Calculated properties

* aqueous [Pb(C2H3O2)(OH)(H2O)] complex, roughly seesaw, singlet, ligand bound by 2 carboxyl O; ligand, in any protonation state: acetate: B3LYP-D4/C-PCM with no outer waters shortest Pb–O(carboxyl) bond length 2.448 Å, maximum Pb–O(carboxyl) bond distance 2.672 Å, Pb–OH distance 2.228 Å, lead–water bond length 2.626 Å